surface reaction SiClOH(ad) → OH(ad) + SiCl(ad) on Si-terminated MoSi$_{2}$(10$\bar{1}$1) (hexagonal phase)
functional: r²SCAN+rVV10//rev-vdW-DF2
remark: the same calculation in rev-vdW-DF2 missed its lab check
forward barrier E$_{a}$,fwd, referenced to the adsorbed reactant: 0.24 eV

isolated Tc⁰–I⁰ atom pair, lowest-energy electronic solution found, interaction potential in units of the bare nucleus–nucleus Coulomb energy
functional: scalar-relativistic r²SCAN
remark: not checked against measurements; r2SCAN's free Tc atom has a configuration that isn't the lowest in CCSD(T)
screening function Φ(R = 1.1 Å): 0.00592
screening function Φ(R = 1.2 Å): 0.00427
screening function Φ(R = 1.3 Å): 0.00308
screening function Φ(R = 1.4 Å): 0.00219
screening function Φ(R = 1.5 Å): 0.00152
screening function Φ(R = 1.6 Å): 0.00103

anatase cell of 8 TiO$_{2}$ units with 1 Lu and 1 Ta occupying Ti positions, lowest-energy configuration found, zero stress
functional: LDA
remark: the same calculation in r2SCAN+rVV10 missed its lab check; these methods wrongly put other TiO2 phases below rutile
ΔE$_{tot}$ w.r.t. the rutile-type phase: -32.0 meV per formula unit

zinc-blende Ge$_{0.5}$Si$_{0.5}$, Li$_\text{i}$ center, ordered cell, defect charge +1, defect density 1e20 cm⁻³, scattering by free carriers not included
functional: HSE06 (partly with r²SCAN force constants) + T-matrix and Boltzmann transport
remark: the same calculation in r2SCAN missed its lab check on dopants that give free carriers; the real, disordered material conducts heat much less well
average phonon-defect scattering rate at 0.5 THz due to force-constant changes only: 0.00060 ns⁻¹
average phonon-defect scattering rate at 1 THz due to force-constant changes only: 0.011 ns⁻¹
average phonon-defect scattering rate at 1.5 THz due to force-constant changes only: 0.070 ns⁻¹
average phonon-defect scattering rate at 2 THz due to force-constant changes only: 0.35 ns⁻¹
average phonon-defect scattering rate at 3 THz due to force-constant changes only: 11 ns⁻¹
average phonon-defect scattering rate at 4 THz due to force-constant changes only: 27 ns⁻¹

glassy In$_{2}$O$_{3}$, O atom (bonded to 4 In; 3.47 Å from the defect) at an O vacancy holding two H (charge +2; as one H on metal and a hydroxyl; the missing O was bonded to 4 In; nearest metals In at 2.0 Å, In at 2.3 Å, In at 2.4 Å, In at 3.0 Å and In at 3.7 Å)
functional: r2SCAN
remark: such values missed their lab check; a learned potential made the glass; the sign means little, as η is near 1
¹⁷O NMR quadrupolar coupling parameter C_Q: -2.27 MHz
η$_{Q}$: 0.91

free-standing 2H-MoTe$_{2}$ monolayer with an adsorbed H atom
functional: HSE06
remark: the same atoms are lower as another defect; such values missed their lab check
(+/0) thermodynamic transition level above the valence band edge: 0.91 eV
(+/0) thermodynamic transition level below the conduction band edge: 0.66 eV
ε(+1/0) − E$_{vac}$: -4.31 eV
(0/-) thermodynamic transition level above the valence band edge: 1.35 eV
(0/-) thermodynamic transition level below the conduction band edge: 0.22 eV
ε(0/-1) − E$_{vac}$: -3.87 eV

a-In-Zn-O (cation ratio In:Zn = 1:3), O atom (bonded to 4 Zn at 1.98 to 2.10 Å), non-defective cell, melt-quench realization 2
functional: HSE06 on r²SCAN geometries
remark: such values missed their lab check; a learned potential made the glass
¹⁷O NMR quadrupolar coupling parameter C_Q: 5.36 MHz

the gas-phase ion-pair formation e⁻ + BBr3(OMe2) → BBr2(OMe2)⁺ + Br⁻ + e⁻
functional: r²SCAN-D4//ωB97X-D3(BJ)
remark: not checked against measurements
thermodynamic energy threshold E$_{thr}$ at 0 K: 6.06 eV

CHC* → CH* + C* on Co(0001)
functional: optB88-vdW//rev-vdW-DF2
remark: not checked against measurements
reaction energy E$_{rxn}$, non-interacting separate adsorbates: 0.47 eV

aqueous Y(OH)$_{2}$(H$_{2}$O)-OY(OH)$_{2}$(H$_{2}$O) + H$_{3}$PO$_{4}$ reaction (Y–O cleavage, Y$_{2}$O$_{3}$ cluster model), 3 additional explicit H₂O, etchant at 1 mol L⁻¹, path starting with binding of the new group at the metal center
functional: PBE0-D3(BJ)/SMD//B3LYP-D4
remark: this method missed its lab check; the metal has fewer neighbors than in many solids, so may react far more easily than its film; the metal may hold too few waters; ωB97M-V's barriers on metals are below measured ones; forms with a further bridge, which can be much lower, were left out
Gibbs energy of activation at 25 °C taken as the largest increase from the reactants or any preceding minimum: 42.8 kJ/mol
log10 of the Eyring rate constant per bond (s⁻¹) at 25 °C and 1 M etchant: 5.3

a-HfO$_{2}$ with an OH site density of 6.7 sites/nm², reaction [C11H19O2]* + HfCl4 → Cl* + [C11H19O2]HfCl3* at a full inhibitor layer of 2,2,6,6-tetramethyl-3,5-heptanedione (enol) (bound by Hthd + OH* → C11H19O2* + H2O; 1.7 per nm²), A = 1.19 nm², P = 10 Pa
functional: transition-state theory on ωB97M-V//r²SCAN+rVV10
remark: not checked against measurements; an unconfirmed saddle; in the adsorbed product the ligand only bridges to the surface; one patch of a glass that a learned potential made; with estimated vibrations
log10 of the rate constant of the reverse reaction in s⁻¹ at 250 °C: 4.4

bcc W symmetric tilt Σ9 (114)/[1$\bar{1}$0] GB with F solute, solute concentration at the boundary of 1 atom/0.85 nm²
functional: PBEsol
remark: only its sign in r2SCAN was checked against measurements
effect of solute on work of separation, per solute atom, Rice-Wang (positive = cohesion-enhancing, negative = embrittling), ground-state solute site on either fracture surface: -3.74 eV

bilayer of α-In2Se3 (fourfold side down) on α-In2Se3 (fourfold side up) midway between AcBbA BcCaB and AcBbA CaAbC stacking, site order bottom to top, uppercase = anion, E$_{ext}$ = D/ε0 along +z (up), fixed ions
functional: LDA
remark: not checked against measurements
energy relative to AcBbA BcCaB stacking at 2 V/nm: 21.19 meV per unit cell

bare Cu(111), reaction HfCp(NMe2)3 → C11H22HfN3* + H* (by C-H scission; HfCp(NMe2)3 = (cyclopentadienyl)tris(dimethylamido)hafnium) at a full inhibitor layer of butyl(dimethylamino)dimethylsilane (bound by SiMe2(nBu)(NMe2) → SiC8H20N* + ½ H2; 1.3 per nm²), less one molecule per cell,, 1.48 nm² cell, gas at 10 Pa
functional: transition-state theory on rev-vdW-DF2//r²SCAN+rVV10
remark: not checked against measurements; assumes that the H is carried off; with estimated vibrations
log₁₀ of the net reaction rate per surface site (s⁻¹) at 150 °C, side reactions ignored: 2.5
log₁₀ of the net reaction rate per surface site (s⁻¹) at 250 °C, side reactions ignored: 1.5
log₁₀ of the net reaction rate per surface site (s⁻¹) at 350 °C, side reactions ignored: 0.9

hydroxylated monoclinic ZrO$_{2}$($\bar{1}$11) surface (4.5 bridging OH/nm²), C atom (bonded to H and 2 C; one of 5 alike) of intact adsorbed aniline, adsorbed at an areal density of 0.75/nm²
functional: PBEsol ΔSCF on r²SCAN+rVV10 geometries
remark: its lab check passed, but had no case like this; a bond of the surface opens
C 1s BE (vs. E$_{vac}$ of the adsorbate-free surface, one-point calibration to experiment): 289.35 eV

reaction Al(N(CH3)2)3* + ScCp2Cl* → Al(N(CH3)2)3Cl* + ScCp2* on Al/Sc-terminated Al3Sc(111)
functional: r²SCAN+rVV10//rev-vdW-DF2
remark: this method puts whole depositions too far uphill
reaction energy E$_{rxn}$, non-interacting separate adsorbates: -0.01 eV

Al$_{6}$Re (Cmcm), Re$_\text{Al}$ center, Al site, Wyckoff position 8g
functional: r²SCAN + defect scattering theory
remark: not checked against measurements; only the initial slope, as a whole at.% may add far less
isotropic average of the dilute-limit defect resistivity per at.%: 106 μΩ cm per at.%
specific residual resistivity along the a axis (dilute limit): 164 μΩ cm per at.%
specific residual resistivity along the b axis (dilute limit): 81.0 μΩ cm per at.%
c-axis residual resistivity per atomic percent in the dilute limit: 74.7 μΩ cm per at.%

BF$_{3}$ on Rh(211)
functional: rev-vdW-DF2
remark: this method missed its lab check
adsorption energy (negative values indicate binding): -0.25 eV
ΔE$_{f}$ (vs. HF(g), BH$_{3}$(g), H$_{2}$(g)): -4.40 eV

gas-phase dissociative electron attachment e⁻ + WCp2H2 → WCp2H⁻ + H
functional: PBE0-D3(BJ)//ωB97X-D3(BJ)
remark: not checked against measurements
thermodynamic energy threshold E$_{thr}$ at 0 K: 2.47 eV

the reaction SiH2I2* → SiHI2* + H* on Co/Si-terminated CoSi(100)
functional: harmonic transition-state theory on rev-vdW-DF2
remark: this method missed its lab check on barriers; an adsorbate has partly split; it probably has a faster way to split; an earlier saddle may be higher
log10 of the forward rate coefficient in s⁻¹ at 200 °C: 6.7
log10 of the forward rate coefficient in s⁻¹ at 300 °C: 7.8
log10 of the forward rate coefficient in s⁻¹ at 400 °C: 8.6

reaction H2O* + O* → 2 OH* on Ru/Si-terminated CsCl-type RuSi(110)
functional: RPBE//rev-vdW-DF2
remark: not checked against measurements
reaction energy E$_{rxn}$, non-interacting separate adsorbates: -0.48 eV

reactant complex of the gas-phase ligand exchange RuOF4 + SiH3N(CH3)2 → RuO(N(CH3)2)F3 + SiH3F, in the singlet electronic state
functional: ωB97X-D3(BJ)
ΔS(298 K, 1 bar) relative to separated reactants: -187.5 J/(mol K)
q$_{Hirshfeld}$ (first reactant fragment): -0.20 e

ionizing electron–RhH(PF$_{3}$) collision producing RhH + PF$_{3}$⁺ + 2e in the gas phase
functional: B2GP-PLYP-D3(BJ)//ωB97X-D3(BJ)
remark: not checked against measurements
thermodynamic energy threshold E$_{thr}$ at 0 K: 13.60 eV

the reaction AlH2(Me-amd)* → AlH(Me-amd)* + H* on Al-terminated RuAl(100), Me-amd: N,N'-dimethylacetamidinate
functional: harmonic transition-state theory on optB88-vdW//rev-vdW-DF2
remark: the same calculation in rev-vdW-DF2 missed its lab check on barriers
log10 of the forward rate coefficient in s⁻¹ at 200 °C: 2.0
log10 of the forward rate coefficient in s⁻¹ at 300 °C: 4.0
log10 of the forward rate coefficient in s⁻¹ at 400 °C: 5.4
common logarithm of the rate constant of the back reaction in s⁻¹ per site, at 300 °C and unit coverages: 8.4
log10 γ at 300 °C, γ = reaction probability per gas-surface collision: 0.0

Hf$_{0.5}$Zr$_{0.5}$O$_{2}$:Sc (Pca2₁, 6.25% cation-site substitution, 1.56% of O sites vacant for charge balance), ε = -1% (biaxial), (001) film, Hf$_{15}$Zr$_{15}$Sc$_{2}$O$_{63}$ SQS supercell, uniform P reversal, spacer and polar layers trading places
functional: LDA
remark: the same calculation in r2SCAN+rVV10 missed its lab check; real films switch at far lower fields
intrinsic coercive field for forward switching, from the steepest slope of the energy path: 10.6 MV/cm
intrinsic coercive field from the maximum slope of the switching path, backward: 10.0 MV/cm

low-density amorphous InGaZnO$_{4}$ (5.24 g/cm³), O atom (bonded to 2 In, 1 Ga and 1 Zn; 2.68 Å from the defect) at an O vacancy (charge 0; the missing O was bonded to 2 In and 2 Zn; nearest metals In at 1.7 Å, Zn at 1.9 Å, In at 2.1 Å, Zn at 2.1 Å and Ga at 3.4 Å)
functional: HSE06 on r²SCAN geometries
remark: such values missed their lab check; a learned potential made the glass
¹⁷O NMR quadrupolar coupling parameter C_Q: 2.22 MHz

gaseous Si(OH)(OtBu)2, name: bis(tert-butoxo)(hydroxo)silicon
functional: binary-encounter-Bethe (BEB) theory on Hartree-Fock orbitals with an ωB97M-V threshold
remark: not checked against measurements
maximum total EI cross section: 27.6 Å²
electron energy at the ionization cross section maximum: 80 eV

low-cristobalite SiO$_{2}$(101) (single-silanol coverage: 4.9 nm⁻²), band of the Si-O stretch of O bonded to Ru and Si (one mode per cell) at the reacting site after the step O-H* + Ru(EtCp)(dmpd) → O-Ru(EtCp)* + Hdmpd (dmpd = 2,4-dimethylpentadienyl), lateral cell size 1.6 nm²
functional: r²SCAN+rVV10
remark: the product may have lower forms
mean bond distance of the stretching bonds: 1.592 Å
bond-parallel Cartesian force constant k$_{∥}$ between the two bonded atoms: 31.0 eV/Å²
share of the assigned vibration in the band: 67 %

layered hexagonal phase of GaN with a lutetium cation fraction of 33.3%, constrained to stay flat, stress-free, Ga$_{32}$Lu$_{16}$N$_{48}$ SQS supercell, one configuration
functional: HSE06 on r²SCAN+rVV10 geometries
remark: this method missed its lab check
calculated bandgap (counting any defect levels): 2.27 eV

Si(100)-(2×1):Cl with one Cl per dimer atom, etch step (*O)2(*SiCl)SiCl + HCl(g) → (*O)(*SiCl)SiCl2 + *OH (HCl breaking the Si-O back bond; O inserted in two of its back bonds), periodic slab with a lateral area of 1.18 nm²
functional: RPBE//r²SCAN+rVV10
remark: not checked against measurements
energy change on adsorption of the intact reactant (negative if bound): 0.06 eV
product energy relative to the separated reactants: 0.97 eV

gaseous CH3CHFCH3, name: 2-fluoropropane
functional: r²SCAN-D4//ωB97X-D3(BJ)
remark: this method's mean absolute error is over its lab check's limit
vertical ionisation energy (VIE): 11.33 eV

Ru(C$_{7}$H$_{4}$O$_{3}$)(H$_{2}$O)$_{4}$⁺ (aq), octahedral, doublet, ligand bound by 1 carboxyl O and 1 phenolic O; ligand, in any protonation state: salicylate
functional: B3LYP-D4/C-PCM with 12 explicit outer waters
mean bond length from Ru to the ligand's phenolic O: 1.989 Å
average bond distance between Ru and the carboxyl O of the ligand: 2.002 Å
mean Ru–O(aqua) distance: 2.084 Å
no. of H-bonds donated to outer H₂O: 8
number of H-bonds accepted by the solute from the outer waters: 5